DFT results

* Ti3PtGa2 (space group P4/mmm, tetragonal): r²SCAN unscreened plasma energy of free electrons 3.69 eV, least unscreened plasma energy over polarisations 2.48 eV, lowest plasmon 14.34 eV, sunlight absorbed by an opaque piece 45 %, daylight through a 10 nm film 22 %, width of hyperbolic range 0.00 eV
* orthorhombic CuGeO3: r2SCAN+U net moment 0.00 μB/atom